Task: estimate the r2SCAN+rVV10 result for hexagonal NbSe₂ (0001)/columbite-type CaNb₂O₆ (100) (remark: this method failed a lab check: work of separation).
Answer: interfacial work of separation 0.420 J/m^2

Q: What does r2SCAN+rVV10 give for monoclinic ZnSiO₃ (110)/cubic Ar (111)?
A: The interfacial work of separation is 0.142 J/m^2, the shortest interatomic distance across the interface is 3.24 angstrom and the interfacial dipole shift is 0.239 eV.

Task: estimate the r2SCAN+rVV10 result for L21 Co₂MnGe (100)/hexagonal Al₅C₃N (0001) (remark: this method failed a lab check: work of separation).
Answer: interfacial work of separation 2.63 J/m^2

Task: estimate the r2SCAN+rVV10 result for FeSi-type PdGa (110)/cubic GaP (110) (remark: this method failed a lab check: work of separation).
Answer: interfacial work of separation 1.46 J/m^2

Task: estimate the r2SCAN+rVV10 result for bct In (101)/hexagonal Tc (10-10), coincidence cell 4.
Answer: interfacial work of separation 2.89 J/m^2, shortest interatomic distance across the interface 2.72 angstrom and contact potential difference (CPD) -0.617 eV

Task: estimate the r2SCAN+rVV10 result for Pm-3m RuAl(100) on C2/c ZnSiO3(110), fit 2 (remark: this method failed a lab check: work of separation).
Answer: interfacial work of separation 1.87 J/m^2

Q: What does r2SCAN+rVV10 give for rhombohedral Sb₂Te₃ (0001)/zircon-type TbAsO₄ (100)?
A: The interfacial work of separation is 0.325 J/m^2, the shortest interatomic distance across the interface is 3.11 angstrom and the interfacial dipole shift is -0.0894 eV.

Task: estimate the r2SCAN+rVV10 result for body-centered cubic Mo (110)/orthorhombic Fe₃Al₂Si₄ (001).
Answer: interfacial work of separation 4.52 J/m^2, shortest interatomic distance across the interface 2.40 angstrom and contact potential difference (CPD) 0.179 eV